First-principles data

Task: estimate the transition-state theory on rev-vdW-DF2//r2SCAN+rVV10 result for the reaction Ru(chd)(CO)3 → Ru(CO)3* + chd* (Ru(chd)(CO)3 = tricarbonyl(1,3-cyclohexadiene)ruthenium) at a full inhibitor layer of pyridine (bound by pyridine → C5H4N* + ½ H2; 4.7 per nm²), less one molecule per cell, on clean copper (111) surface (1.48 nm² slab cell, gas phase at 10 Pa) (remark: not checked against measurements; a by-product's leaving isn't counted; from a constrained structure, not a true saddle; the inhibitors move aside, over an unknown barrier; with estimated vibrations).
Answer: log10 of the net rate per site in s⁻¹ at 150 °C, ignoring competing reactions -28.5, log10 of the net rate per site in s⁻¹ at 250 °C, ignoring competing reactions -23.1 and log10 of the net rate per site in s⁻¹ at 350 °C, ignoring competing reactions -19.4

Q: What does transition-state theory on rev-vdW-DF2//r2SCAN+rVV10 give for the reaction Ru(acac)3 → Ru(acac)2* + acac* (Ru(acac)3 = tris(acetylacetonato)ruthenium) at a full inhibitor layer of aniline (bound by aniline → C6H6N* + ½ H2; 1.9 per nm²), less one molecule per cell, on bare Ru(0001) (1.57 nm² cell, gas at 10 Pa) (remark: not checked against measurements; with estimated vibrations)?
A: The Arrhenius parameter Ea for the rate constant from the adsorbed state at 250 °C is 0.94 eV, the log10[k(250 °C)/s⁻¹] for the adsorbed precursor state reacting is 4.0 and the log10 of forward reaction events per site per second at 250 °C, disregarding the reverse reaction is 3.7.

Task: estimate the transition-state theory on r2SCAN+rVV10 result for MoO2Cl2 adsorbed on a full inhibitor layer of methanesulfonic acid (bound by MeSO3H → CH3SO3* + ½ H2; 5.6 per nm²) on bare TiN(100) (1.78 nm² cell, gas at 10 Pa) (remark: not checked against measurements; its electronic state is in doubt; with estimated vibrations).
Answer: lg θeq for molecular adsorption at 400 °C, with no reactions considered -10.0

Q: What does r2SCAN+rVV10 give for H2 adsorbed on amorphous TiO2 with 4.1 OH per nm², carrying the product of O-H* + MoOCl4 → O-MoOCl3* + HCl (supercell area of 1.46 nm²) (remark: not checked against measurements; one patch of a glass that a learned potential made)?
A: The ΔE_ads for the molecularly adsorbed state (negative = stable) is -0.07 eV.

Q: What does transition-state theory on rev-vdW-DF2//r2SCAN+rVV10 give for the reaction MoCl5 → MoCl4* + Cl* at a full inhibitor layer of 1,3-diisopropylimidazol-2-ylidene (bound by IiPr → C9H15N2* + ½ H2; 2.0 per nm²) on clean molybdenum (110) surface (1.54 nm² slab cell, gas phase at 10 Pa) (remark: not checked against measurements; each molecule is taken to wait as the bound ion; from a constrained structure, not a true saddle; the adsorbed precursor is ionized, so this holds only at about one per cell; the reference layer relaxed to a lower form; with estimated vibrations)?
A: The Arrhenius parameter Ea for the rate constant from the adsorbed state at 400 °C is 0.34 eV, the log10[k(400 °C)/s⁻¹] for the adsorbed precursor state reacting is 9.5 and the log10 of forward reaction events per site per second at 400 °C, disregarding the reverse reaction is 4.1.

Q: What does transition-state theory on ωB97M-V//r2SCAN+rVV10 give for the reaction O-H* + AlHMe2 → O-AlHMe* + CH4 (AlHMe2 = hydridodimethylaluminium) at a full inhibitor layer of (dimethylamino)trimethylsilane (bound by SiMe3(NMe2) + H* → SiC3H9* + C2H7N; 0.7 per nm²) on methylated a-SiO2 representing SiOCH, with surface densities of 2.8 nm⁻² for Si-CH3 and 1.4 nm⁻² for OH (1.45 nm² slab cell, gas phase at 10 Pa) (remark: not checked against measurements; one patch of a glass that a learned potential made; the slab may have a lower form; with estimated vibrations)?
A: The log10[k(250 °C)/s⁻¹] for the adsorbed precursor state reacting is -1.8.

Task: estimate the transition-state theory on rev-vdW-DF2//r2SCAN+rVV10 result for tricarbonyl(trimethylenemethane)ruthenium adsorbed on Si0.5Ge0.5(100) surface in which each Si–Ge dimer has OH on Si and H on Ge, with the OH alternating between the two sides of the row (supercell area of 1.22 nm²) (remark: not checked against measurements; one random arrangement of the alloy).
Answer: log10(k_des/s⁻¹) for molecular desorption at 150 °C 12.2

Task: estimate the transition-state theory on r2SCAN+rVV10 result for the reaction MoCl5 → MoCl4* + Cl* at a full inhibitor layer of acetone (bound by acetone → C3H5O* + ½ H2; 4.7 per nm²) on clean tungsten (110) surface (1.48 nm² slab cell, gas phase at 10 Pa) (remark: not checked against measurements; an unconfirmed saddle; each molecule is taken to wait as the bound ion; the adsorbed precursor is ionized, so this holds only at about one per cell; the inhibitors move aside, over an unknown barrier; with estimated vibrations).
Answer: log10 of the attempt frequency for reaction from the adsorbed state in s⁻¹ at 400 °C 11.4 and log10[k(400 °C)/s⁻¹] for the adsorbed precursor state reacting 7.4

Task: estimate the transition-state theory on optB88-vdW//r2SCAN+rVV10 result for the reaction O-H* + SiMe2(nOct)(NMe2) → O-SiMe2(nOct)* + HNMe2 (SiMe2(nOct)(NMe2) = (dimethylamino)dimethyl(octyl)silane) on amorphous HfO2 with 6.7 OH per nm² (2.39 nm² cell, gas at 10 Pa) (remark: r2SCAN+rVV10 missed its lab check on sticking probabilities; a lower path may exist; includes a rearrangement of the surface; one patch of a glass that a learned potential made).
Answer: log10 of the net rate per site in s⁻¹ at 150 °C, ignoring competing reactions -9.3, log10 of the net rate per site in s⁻¹ at 250 °C, ignoring competing reactions -5.6, log10 of the net rate per site in s⁻¹ at 350 °C, ignoring competing reactions -3.4 and log10 of the net rate per site in s⁻¹ at 450 °C, ignoring competing reactions -3.5

Q: What does transition-state theory on HSE06-D3(BJ)//r2SCAN+rVV10 give for the reaction MoCl5 → MoCl4* + Cl* at a full inhibitor layer of phenylphosphonic acid (bound by PhPO3H2 + OH* → PC6H6O3* + H2O; 3.6 per nm²), less one molecule per cell, on amorphous Al2O3 with 7.2 OH per nm² (1.11 nm² cell, gas at 10 Pa) (remark: not checked against measurements; an unconfirmed saddle; one patch of a glass that a learned potential made; the product can fall back, so it assumes a further step that takes 1 s; the reference layer relaxed to a lower form; the slab has a lower form; with estimated vibrations)?
A: The log10 of the net rate per site in s⁻¹ at 250 °C, ignoring competing reactions is -20.1, the log10 of the net rate per site in s⁻¹ at 400 °C, ignoring competing reactions is -18.7 and the log10 of the net rate per site in s⁻¹ at 550 °C, ignoring competing reactions is -17.8.

Q: What does transition-state theory on r2SCAN+rVV10 (no better than guessing on published processes) give for the initial uptake of bis(ethylbenzene)molybdenum with no inhibitor on bare Cu(111) as against amorphous SiO2 with 4.1 × 10¹⁴ OH/cm² (precursor pressure at the surface 10 Pa) (remark: this method missed its lab check on sticking probabilities; first steps on ideal surfaces, not a film's selectivity; one patch of a glass that a learned potential made; the limits are for a further step that takes 1 s or no time; the slab has a lower form; this approach missed its lab check on selectivity; uptake on Cu(111) is rough; uptake on SiO2 is rough)?
A: The lower bound on log10 of the ratio of uptake rates, Cu(111) to SiO2, at 150 °C is 5.9, the lower bound on log10 of the ratio of uptake rates, Cu(111) to SiO2, at 250 °C is 2.5, the lower bound on log10 of the ratio of uptake rates, Cu(111) to SiO2, at 350 °C is 1.7, the upper limit of log10(R_Cu(111)/R_SiO2) for uptake at 150 °C is 7.4, the upper limit of log10(R_Cu(111)/R_SiO2) for uptake at 250 °C is 9.7 and the upper limit of log10(R_Cu(111)/R_SiO2) for uptake at 350 °C is 7.1.

Q: What does transition-state theory on optB88-vdW//r2SCAN+rVV10 give for the reaction Ru(acac)2(CO)2 → RuC12H14O6* (in which its C bonds to the surface's O; Ru(acac)2(CO)2 = bis(acetylacetonato)dicarbonylruthenium) on hydroxylated monoclinic ZrO2(-111), with 4.5 bridging OH per nm² (1.33 nm² cell, gas at 10 Pa) (remark: r2SCAN+rVV10 missed its lab check on sticking probabilities; crowded by its periodic images; includes a rearrangement of the surface; the adsorbed molecule has a nearly broken bond; the saddle may be that of another motion; with estimated vibrations)?
A: The log10[k(250 °C)/s⁻¹] for the adsorbed precursor state reacting is -13.4.

Q: What does r2SCAN+rVV10 give for H2O adsorbed on a full inhibitor layer of 3-hexyne (bound by hexyne + H* → C6H11*; 2.8 per nm²) on native oxide of Co metal (wurtzite CoO(0001) model, 5.7 bridging OH groups per nm²) (supercell area of 1.40 nm²) (remark: includes a rearrangement of the surface)?
A: The difference in cell dipole moment, after minus before adsorption (positive if its positive end points outward) is -0.01 e Å, the zero-point energy correction to the adsorption energy is 0.12 eV and the harmonic ΔS of adsorption at 250 °C and 1 bar is -166 J/(mol K).

Task: estimate the r2SCAN+rVV10 result for the reaction O-H* + MoCl5 → O-MoCl4* + HCl at a full inhibitor layer of acetic acid (bound by AcOH + OH* → C2H3O2* + H2O; 3.4 per nm²), less one molecule per cell, on amorphous WO3 with 4.1 OH per nm² (a model of tungsten's native oxide) (1.46 nm² cell) (remark: an unconfirmed saddle; may be too low, as electrons probably enter the slab's coarsely sampled conduction band; one patch of a glass that a learned potential made).
Answer: Bader charge on the reacting H atom in the transition state 0.43 e, Bader charge on the reacting Mo atom in the transition state 2.19 e and Bader charge on the reacting Cl atom in the transition state -0.34 e

Task: estimate the ωB97M-V//r2SCAN+rVV10 result for the reaction Hf(OtBu)4 → Hf(OtBu)3* + OtBu* (with one of the surface's OH pulled off it and onto the Hf in the product's settled form; Hf(OtBu)4 = tetrakis(tert-butoxo)hafnium) on amorphous InGaZnO4 with 6.9 OH/nm² (supercell area of 2.33 nm²) (remark: not checked against measurements; one patch of a glass that a learned potential made; the slab has a lower form).
Answer: energy of the adsorbed products relative to the separated reactants, with surface annealing -1.92 eV

Q: What does transition-state theory on r2SCAN+rVV10 give for the reaction N-H* + RuO4 → N-RuO3(OH)* on Si(100)-(2×1) surface with one NH2 and one H per dimer and all NH2 groups aligned on one side of the row (1.18 nm² slab cell, gas phase at 10 Pa) (remark: this method missed its lab check on sticking probabilities; a lower, reacted state exists; an electron probably moves on adsorption; with estimated vibrations)?
A: The log10 of the attempt frequency for reaction from the adsorbed state in s⁻¹ at 250 °C is 12.0 and the log10[k(250 °C)/s⁻¹] for the adsorbed precursor state reacting is 3.0.

Task: estimate the rev-vdW-DF2//r2SCAN+rVV10 result for the reaction N-H* + HfCl4 → N-HfCl3* + HCl at a full inhibitor layer of (3-aminopropyl)triethoxysilane (bound by APTES → SiC9H22NO3* + H*; 1.7 per nm²), less one molecule per cell, on a-Si3N4 with 4.3 NH2/nm² and 4.3 NH/nm² (supercell area of 1.16 nm²) (remark: not checked against measurements; its edge-sharing tetrahedra may be unusually reactive; one patch of a glass that a learned potential made; the slab has a lower form).
Answer: reaction energy to the adsorbed products, relative to the separated reactants -1.47 eV

Q: What does transition-state theory on rev-vdW-DF2//r2SCAN+rVV10 give for MoF6 adsorbed on NiSi(010) without adsorbates, in the Pnma convention that takes b as the shortest axis (1.13 nm² slab cell, gas phase at 10 Pa) (remark: not checked against measurements; a lower, reacted state exists; the adsorbed molecule has a nearly broken bond; the slab has a lower form)?
A: The lg θeq for molecular adsorption at 250 °C, with no reactions considered is 0.0.